Calculated properties

r2SCAN+U predicts that FeCuO3 (R-3) has a mean electron effective mass of 2.20 m_e.
r²SCAN predicts that Rb3CaMg2F9 (P-3m1) has a mean electron effective mass of 0.49 m_e.
r²SCAN predicts that TiPuF7 (P21) has a mean electron effective mass of 5.10 m_e.
r2SCAN+rVV10 gives LaO(NO3) (Pcca) a mean electron effective mass of 11.00 m_e.
r2SCAN+rVV10 gives CdMgGeCl6 (P42nm) a mean electron effective mass of 1.00 m_e.
r²SCAN gives NaLiS (Pnma) a mean electron effective mass of 0.35 m_e.
r2SCAN+rVV10 predicts that C8H12FeK2N12 (R-3) has a mean electron effective mass of 5.80 m_e.
r²SCAN predicts that Fe2Ba3O5Te (P4/mmm) has a mean electron effective mass of 18.00 m_e.
r²SCAN gives 21H-SiC (P3m1) a mean electron effective mass of 0.49 m_e. When SiC (6H, P63mc) is measured, the electron mass is 0.69 m_e.
r2SCAN+rVV10 gives C26H28N6 (P-1) a mean electron effective mass of 4.80 m_e.
r²SCAN gives CaAsF7 (P-1) a mean electron effective mass of 1.10 m_e.
r2SCAN+rVV10 predicts that C14H18Br2N2S2 (P-1) has a mean electron effective mass of 2.00 m_e.
r²SCAN gives BaCr2AsO10 (P-1) a mean electron effective mass of 14.00 m_e.
r2SCAN+rVV10 predicts that EuNaRb2Cl6 (Fm-3m) has a mean electron effective mass of 6.10 m_e.
r2SCAN+rVV10 gives GaBiTe (Pm) a mean electron effective mass of 0.25 m_e.
r²SCAN predicts that SrRb2As2O6 (C2/m) has a mean electron effective mass of 0.98 m_e.